Simulation summary

PBE gives trigonal lanthanum yttrium oxide(112̄0) surface [P3m1, no. 156] (t_film = 5.7 Å) a surface energy σ of 1.13 J/m^2.
PET-OMAD-S (machine-learned potential) gives the (11-20) surface of LuYPCl [R3m] (7.8 Å film) a surface energy σ of 0.93 J/m^2.
LDA predicts that a Pb_Li center in rock-salt lithium chloride (1 of 16 replaced) (remark: doubtful: it includes the strain energy of another functional's geometry) has an energy of substitution of 5.52 eV.
PBE+D3(BJ) predicts that a freestanding sheet of monoclinic SnZrSe₄ [P2/m, no. 10] (number of layers: 3) has a work function φ of 5.85 eV.
PBEsol gives a P_Si center (3-fold site) in trigonal Si₂CGe [P3m1, no. 156] (1 of 18 replaced) an energy of substitution of 1.01 eV.
PBEsol gives tetragonal CdMgSe₂(110) surface [I4̄2d, no. 122] (t_film = 17.0 Å) a valence band maximum below the vacuum level of 6.03 eV.
PBE+D3 gives the (11-20) surface of CdHgTe2 [P3m1] (11.5 Å film) a valence band maximum below the vacuum level of 5.09 eV.
SevenNet-l3i5 (machine-learned potential) predicts that cubic Ti₂LaKO₆ [Fm3̄m, no. 225] has a formation energy from the elements of -3.00 eV per atom.
PBEsol gives the (112̄0) facet of millerite (nickel(II) sulfide) [R3m, no. 160] (t_film = 4.7 Å) an electronic DOS in a window of about ±0.2 eV centered on the Fermi energy of 0.738 states/eV per atom.
PBE+D4 predicts that B2 MgAg [Pm-3m] has an electronic DOS in a window of about ±0.4 eV centered on the Fermi energy of 0.269 states/eV per atom.
MACE-MPA-0 (machine-learned potential) gives orthorhombic VTiO₄(010) surface [Cmmm, no. 65] (t_film = 9.9 Å) a surface energy σ of 0.42 J/m^2.
PBEsol predicts that a neutral H interstitial in ScF3 [Pm-3m] (32-atom cell, Sc-rich) has an energy of formation of 2.32 eV.
SevenNet-0 (machine-learned potential) predicts that orthorhombic Ba₆SiGeI₄ [Fdd2, no. 43] (remark: without LO-TO splitting) has a highest-frequency Γ mode without LO–TO splitting of 214 cm-1.
PBE predicts that Ge substituting for Si (next to 6 Co and 3 Ti) in TiCoSi [P-62m] (11.1% Ge) has an electronic DOS in a window of about ±0.4 eV centered on the Fermi energy of 0.732 states/eV per atom.
SevenNet-l3i5 (machine-learned potential) gives a neutral V_Si center in B20 nickel monosilicide [P2₁3, no. 198] (32-atom supercell, Ni-rich conditions) an energy of formation of -1.41 eV.
PW91 gives a neutral P_In center in CuPt-ordered AlInP₂ (28-atom cell, μi = μi(pure element)) (remark: doubtful: it includes the strain energy of another functional's geometry) an energy of formation of 1.58 eV.
r²SCAN+D3(BJ)-ATM predicts that a Cd_Au center in rhombohedral Al₇Au₃Lu [R3̄c, no. 167] (1 of 12 replaced) has an electronic DOS in a window of about ±0.4 eV centered on the Fermi energy of 0.150 states/eV per atom.
PET-OMat-S (machine-learned potential) predicts that a neutral V_C center in hexagonal CSi₅ [P6̄m2, no. 187] (36-atom supercell, C-rich conditions) (remark: doubtful: a label or description may not fit the structure that was computed) has an energy of formation of -0.57 eV.
LDA gives a neutral V_W center in trigonal WTaS₄ [P3̄m1, no. 164] (36 atoms per supercell) an electronic DOS in a window of about ±0.4 eV centered on the Fermi energy of 0.381 states/eV per atom.
optB88-vdW gives a freestanding sheet of monoclinic SnHf₂S₆ [C2/m, no. 12] (number of layers: 2) a theoretical direct gap Eg,dir of 1.451 eV.
PBE gives L10 NiCu(110) surface (t_film = 15.7 Å) (remark: doubtful) an electronic DOS in a window of about ±0.2 eV centered on the Fermi energy of 1.258 states/eV per atom.
PET-OMat-S (machine-learned potential) gives a Br_I center in a sheet of zinc iodide (1 of 24 replaced) an energy of substitution of -0.45 eV.
PBEsol gives rhombohedral SnInAu(0001) surface [R3̄m, no. 166] (t_film = 22.9 Å) an avg. NN distance rNN of 2.839 Å, a film thickness t from the outermost nuclear positions of 20.90 Å and a min. internuclear distance of 2.810 Å.
WC predicts that orthorhombic ZrHfCo₄Si₂Ge₂ [Amm2, no. 38] has an electronic DOS in a window of about ±0.4 eV centered on the Fermi energy of 0.647 states/eV per atom and a mixing energy relative to Co₄HfZrSi₄ and Co₄HfZrGe₄ in the Cmmm structure of 0.73 meV per atom.